{"compound": "amorphous ZrF4 model", "system": "top Zr atom (originally bonded to 6 F) carrying 4 Cl (the surface has 4 F fewer), in-plane supercell area: 1.39 nm2", "method": "r2SCAN+rVV10", "remark": "a state may be metastable; one site of one small amorphous model", "q_Bader(Zr) [e]": 2.62, "overall QTAIM (Bader) charge of the ligands [e]": -2.39, "Zr atom outward displacement [Å]": 0.10, "shortest Zr–surface bond length [Å]": 2.04, "number of surface atoms still bonded to the Zr atom": 3}